According to r2SCAN, CoInSn3 [C2/m, no. 12] has a magnitude of e²qQ/h at the In site of 247 MHz and a max. NQR freq. (In) of 40.2 MHz.

According to r²SCAN+U+rVV10, TlNiInBr6 [P312, no. 149] has a Bader volume averaged over Tl sites of 32.9 Å³, a Bader volume averaged over Ni sites of 11.3 Å³, a Bader volume averaged over In sites of 15.2 Å³ and a Bader volume averaged over Br sites of 36.4 Å³.

According to r2SCAN, La2Pt3GaGe4 [P-4m2, no. 115] has a reflectivity (450 nm) of 48 %, a reflectivity (550 nm) of 49 %, a reflectivity (633 nm) of 51 % and a reflectivity (650 nm) of 51 %.

At the r²SCAN+U level, Tl2SrUBr8 [P-1] shows a net spin moment of 0.2 μB/atom.

According to r²SCAN+rVV10, KU2Se6 [Immm, no. 71] has a nearest-neighbour spacing d(Se–Se) of 2.69 Å, a U–Se nearest-neighbor distance of 2.88 Å and a K–Se nearest-neighbor distance of 3.34 Å.

According to r2SCAN, LaRu2B6 [Immm, no. 71] has a D(E_F) of 0.33 per eV per atom.

At the r2SCAN level, ScZr2Cu [Immm, no. 71] shows an unscreened Drude plasma frequency ħω_p of 4.19 eV, a lowest principal unscreened plasma frequency of 3.22 eV, a lowest plasmon excitation energy of 14.07 eV, a LSPR quality factor −ε′/ε″ (λ = 633 nm) of 0.19, a solar absorptance of an opaque sample of 40 % and a daylight transmission at 10 nm thickness of 23 %.

At the r2SCAN level, SrPt2B2C [I4/mmm, no. 139] shows a PDOS(E_F) of strontium 4d orbitals per eV per atom of Sr of 0.12, a PDOS(E_F) of platinum 5d orbitals per eV per atom of Pt of 0.11, a PDOS(E_F) of boron 2p orbitals per eV per atom of B of 0.087 and a PDOS(E_F) of carbon 2p orbitals per eV per atom of C of 0.073.

At the r²SCAN+rVV10 level, KCuSbCl6 [P1] shows an electron density-of-states effective mass of 12 mₑ, an electron effective density of states (Nc) at 300 K of 1.1e+21 cm^-3, an energy separation to the next conduction band of the same spin of 2.45 eV, an effective hole mass of 6.9 mₑ, a density of states effective mass of holes of 8.2 mₑ and a VB effective density of states at 300 K of 5.9e+20 cm^-3.

According to r2SCAN, LaAgMo2O8 [I-4, no. 82] has a C11 of 127 GPa, a C12 of 71.0 GPa, a C13 of 56.9 GPa, a C33 of 115 GPa, a C44 of 22.9 GPa and a C66 of 38.3 GPa.

At the r²SCAN with spin–orbit coupling level, Pb2GeS4 [P21/c] shows a spin-splitting energy ΔE (VB) of 0.00 meV, a valence-band spin-splitting coefficient α of 0.00 eV Å, a conduction-band spin splitting of 0.00 meV and a conduction-band spin-splitting coefficient α of 0.00 eV Å.

According to r2SCAN, LiTl3F6 [Fm-3m, no. 225] has an energy above the convex hull of 10 meV/atom, a cohesive energy of the solid of 3.54 eV/atom, a density ρ of 7.97 g/cm3 and a formation energy with SOC of -2.177 eV/atom.

At the r2SCAN level, La3Zn2In [Cmmm, no. 65] shows a Bader volume averaged over La sites of 26.1 Å³, a Bader volume averaged over Zn sites of 28.0 Å³ and a Bader volume averaged over In sites of 34.5 Å³.

According to r2SCAN, ScRhO3 [Cmcm, no. 63] has an electron effective mass along a of 0.77 mₑ, a b-axis electron effective mass of 1.1 mₑ and an electron mass parallel to the c-axis of 2.4 mₑ.

At the r²SCAN+rVV10 level, PaHIBr [R3m, no. 160] shows an ε_1 at 633 nm of 3.3 and an ε″(633 nm) of 1.2.

At the r2SCAN level, Ba6CuAg3 [P21/m, no. 11] shows a Cu–Ag nearest-neighbor distance of 2.81 Å, a nearest-neighbour spacing d(Ag–Ag) of 2.83 Å, a Ba–Cu nearest-neighbor distance of 3.31 Å and a Ba–Ag nearest-neighbor distance of 3.37 Å.